SbP4O12 [C2/c]
functional: r2SCAN
formation energy: -2.04 eV/atom

Tl3PmTb2S6 [C2/m]
functional: r2SCAN+rVV10
formation energy: -1.72 eV/atom

Sc₂Rh₅Si₃ [Cmc2₁]
functional: r2SCAN
formation energy: -1.03 eV/atom

SrYbAsI [R3m]
functional: r2SCAN+rVV10
formation energy: -1.63 eV/atom

C₁₁H₁₁ClN₂O₄ [P2₁]
functional: r2SCAN+rVV10
formation energy: -0.33 eV/atom

Nb₂W₃ [I4/mmm]
functional: r2SCAN
formation energy: -0.05 eV/atom

SmCo₂Si₂ [I4/mmm]
functional: r2SCAN
formation energy: -0.73 eV/atom

Mg3V4(PO4)6 [P-1]
functional: r2SCAN+U
formation energy: -2.71 eV/atom